Calculated properties

## WPd6Al [P4/mmm, no. 123]
DFT (r2SCAN) results
reflectivity at 450 nm: 64 %
reflectivity at 550 nm: 67 %
reflectivity at 633 nm: 61 %
reflectivity at 650 nm: 61 %

## Sr8In [I4/mmm, no. 139]
DFT (r2SCAN) results
reflectivity at 450 nm: 53 %
reflectivity at 550 nm: 60 %
reflectivity at 633 nm: 64 %
reflectivity at 650 nm: 63 %

## NbGa2 [I41/amd, no. 141]
DFT (r2SCAN) results
reflectivity at 450 nm: 41 %
reflectivity at 550 nm: 51 %
reflectivity at 633 nm: 55 %
reflectivity at 650 nm: 57 %

## Zr2TiAuO [P4/mmm, no. 123]
DFT (r2SCAN) results
reflectivity at 450 nm: 55 %
reflectivity at 550 nm: 54 %
reflectivity at 633 nm: 56 %
reflectivity at 650 nm: 57 %

## MgIrAl5 [P4/mmm]
DFT (r2SCAN) results
reflectivity at 450 nm: 68 %
reflectivity at 550 nm: 69 %
reflectivity at 633 nm: 67 %
reflectivity at 650 nm: 66 %

## Rh3Sb [Pm-3m]
DFT (r2SCAN) results
reflectivity at 450 nm: 69 %
reflectivity at 550 nm: 67 %
reflectivity at 633 nm: 68 %
reflectivity at 650 nm: 68 %

## Mg3Rh5P2 [P4/mbm]
DFT (r2SCAN) results
reflectivity at 450 nm: 45 %
reflectivity at 550 nm: 53 %
reflectivity at 633 nm: 57 %
reflectivity at 650 nm: 57 %

## Pd6Ag5Bi [Immm, no. 71]
DFT (r2SCAN) results
reflectivity at 450 nm: 54 %
reflectivity at 550 nm: 60 %
reflectivity at 633 nm: 63 %
reflectivity at 650 nm: 63 %

## K2ZrSnTe4 [P2/m, no. 10]
r²SCAN+rVV10 results
reflectivity at 450 nm: 28 %
reflectivity at 550 nm: 30 %
reflectivity at 633 nm: 27 %
reflectivity at 650 nm: 28 %

## Co3Sn7 [Im-3m, no. 229]
DFT (r2SCAN) results
reflectivity at 450 nm: 55 %
reflectivity at 550 nm: 57 %
reflectivity at 633 nm: 59 %
reflectivity at 650 nm: 59 %

## CuAuTe2 [C2/m, no. 12]
r²SCAN+rVV10 results
reflectivity at 450 nm: 44 %
reflectivity at 550 nm: 57 %
reflectivity at 633 nm: 57 %
reflectivity at 650 nm: 56 %

## Y6BiS4 [Cmcm]
DFT (r2SCAN) results
reflectivity at 450 nm: 31 %
reflectivity at 550 nm: 47 %
reflectivity at 633 nm: 54 %
reflectivity at 650 nm: 56 %

## Zr8O2N3 [C2/m, no. 12]
DFT (r2SCAN) results
reflectivity at 450 nm: 44 %
reflectivity at 550 nm: 45 %
reflectivity at 633 nm: 49 %
reflectivity at 650 nm: 50 %

## ZrPdAu2 [Pmmn]
DFT (r2SCAN) results
reflectivity at 450 nm: 49 %
reflectivity at 550 nm: 45 %
reflectivity at 633 nm: 48 %
reflectivity at 650 nm: 49 %

## Sr3Ni3Ga4 [R3m, no. 160]
DFT (r2SCAN) results
reflectivity at 450 nm: 47 %
reflectivity at 550 nm: 50 %
reflectivity at 633 nm: 55 %
reflectivity at 650 nm: 56 %

## Pt3AgAu2 [P-3m1, no. 164]
DFT (r2SCAN) results
reflectivity at 450 nm: 57 %
reflectivity at 550 nm: 62 %
reflectivity at 633 nm: 65 %
reflectivity at 650 nm: 65 %

## CaPdSn4 [Cmmm, no. 65]
DFT (r2SCAN) results
reflectivity at 450 nm: 58 %
reflectivity at 550 nm: 68 %
reflectivity at 633 nm: 69 %
reflectivity at 650 nm: 70 %

## L12 HoAl3
DFT (r2SCAN) results
reflectivity at 450 nm: 64 %
reflectivity at 550 nm: 61 %
reflectivity at 633 nm: 60 %
reflectivity at 650 nm: 60 %

## Ag5Ga3 [Pmm2]
DFT (r2SCAN) results
reflectivity at 450 nm: 74 %
reflectivity at 550 nm: 76 %
reflectivity at 633 nm: 80 %
reflectivity at 650 nm: 81 %

## CaRh3 [C2/m]
DFT (r2SCAN) results
reflectivity at 450 nm: 63 %
reflectivity at 550 nm: 67 %
reflectivity at 633 nm: 69 %
reflectivity at 650 nm: 69 %

## C15 SrPt2
DFT (r2SCAN) results
reflectivity at 450 nm: 47 %
reflectivity at 550 nm: 61 %
reflectivity at 633 nm: 64 %
reflectivity at 650 nm: 66 %

## NbPd2Au [Pmmn, no. 59]
DFT (r2SCAN) results
reflectivity at 450 nm: 54 %
reflectivity at 550 nm: 57 %
reflectivity at 633 nm: 57 %
reflectivity at 650 nm: 57 %

## Sc3PtIn3Sn2 [P-62m, no. 189]
DFT (r2SCAN) results
reflectivity at 450 nm: 55 %
reflectivity at 550 nm: 45 %
reflectivity at 633 nm: 52 %
reflectivity at 650 nm: 53 %

## Mg2Ir3Sn [Cmmm, no. 65]
DFT (r2SCAN) results
reflectivity at 450 nm: 48 %
reflectivity at 550 nm: 51 %
reflectivity at 633 nm: 52 %
reflectivity at 650 nm: 52 %